Sc6Al2N (Fm-3m, No. 225), neutral Sc vacancy defect, 36-atom host supercell, chemical potentials taken from the elemental phases
functional: optB88-vdW
remark: doubtful: it includes the strain energy of another functional's geometry
E_f: 1.89 eV

CeTiGe (P4/nmm, No. 129)
functional: DFT (r2SCAN)
D(E) averaged from about 0.2 eV below to about 0.2 eV above EF: 1.111 states/eV per atom
spin polarization near EF: 31.27 %
maximum spin magnetic moment on a single atom: 1.105 Bohr magnetons

ordered Mg0.25Zn0.75Se0.25Te0.75 (Cm, No. 8)
functional: DFT (LDA)
calculated largest Eg near the Fermi energy: 0.851 eV
calculated ε(lowest unoccupied) − ε(highest occupied): 0.851 eV

ordered Hg0.5Zn0.5Te (I-42d, No. 122), (110)-oriented surface, 8.9 Å thick layer
functional: HSE12s
VBM depth below vacuum: 5.59 eV

6R-TaSe2, Ge-for-Se substitution (site 1 of 4), 1 of 16 replaced
functional: HSE06+D3(BJ)
remark: doubtful: the cells may differ in a second way, such as a distortion that only some of them made, so their differences needn't come from the stated change
D(E) averaged from about 0.4 eV below to about 0.4 eV above EF: 0.368 states/eV per atom

Mg2Si (Fm-3m, No. 225), Cl-for-Si substitution, 1 of 16 replaced
functional: hybrid DFT (HSE06)
calculated ε(lowest unoccupied) − ε(highest occupied): 0.000 eV

Ca3CuIn3Si2 (P31m), neutral Si vacancy, 27-atom cell, from the pure elements
functional: hybrid DFT (HSE06)
remark: doubtful: it includes the strain energy of another functional's geometry
E_f: 0.62 eV

MnFeHfSi2 (I-4m2, No. 119), (100)-oriented surface, 5.5 Å thick layer
functional: HLE17
D(E) averaged from about 0.2 eV below to about 0.2 eV above EF: 0.614 states/eV per atom
spin polarization near EF: 6.79 %
maximum spin magnetic moment on a single atom: 3.648 Bohr magnetons